Simulation summary

Within PBEsol, the (001) surface of AgGaOS in P21/c (14.6 Å film) is found to have a ⟨dNN⟩ of 2.063 Å, a film thickness t from the outermost nuclear positions of 14.00 Å and a shortest nearest-neighbor distance of 1.742 Å.